First-principles data

crystal; space group; case; method; remark; result
orthorhombic SnTi3; -; -; r2SCAN; -; states at Fermi level with spin-orbit coupling 0.72 per eV per atom
Ba3MgTaNbO9; P3m1; -; r2SCAN; -; "mean phonon frequency (Ba) 110 cm-1; mean phonon frequency (Mg) 304 cm-1; mean phonon frequency (Ta) 181 cm-1; mean phonon frequency (Nb) 257 cm-1; mean phonon frequency (O) 399 cm-1"
NiSbAsO6; P-31c; temp. 300 K; r2SCAN+U; -; "cubic forces at classical thermal displacements percent of harmonic 11; four phonon percent of heat carrying phonons scattering 5; tunnelling percent of conductivity 2"
TiAu2Cs2Te4; C222; temp. 300 K; r2SCAN+rVV10; -; "lattice thermal conductivity 0.46 W/(m K); isotopically pure lattice thermal conductivity 0.47 W/(m K); lattice thermal conductivity in 100 nm grains 0.34 W/(m K); lattice thermal diffusivity 0.39 mm²/s; isochoric heat capacity 1.19 MJ/(m³ K); heat capacity weighted anharmonic linewidth percent of frequency 5.6"
Cd4Te3S; Pmm2; -; r2SCAN+SOC; The undoped crystal's own electrons and holes change the coefficient by 10 μV/K or more up to 10¹⁸ per cm³ at 900 K, and the second set's often at heavier doping and lower temperature too. Those values hang on the gap, and on giving electrons and holes the same relaxation time. r2SCAN usually makes a gap too narrow. HSE06 gives these bands a gap of 1.15 eV; "undoped conductivity over relaxation time (600 K) 0.0012 ×10¹⁸ per Ω m s; undoped conductivity over relaxation time (900 K) 0.031 ×10¹⁸ per Ω m s"
Ga2Ba4Te2S5; P4/mbm; temp. 300 K; r2SCAN+rVV10; -; "frequency below which heat is carried in 100 nm grains (50%) 44 cm-1; frequency below which heat is carried in 100 nm grains (90%) 93 cm-1"
RhAuF6; R-3; -; r2SCAN; -; "mean phonon frequency (Au) 122 cm-1; mean phonon frequency (Rh) 262 cm-1; mean phonon frequency (F) 303 cm-1"
RuAlSr4O8; Cmmm; -; r2SCAN; -; net moment 0.0 μB per atom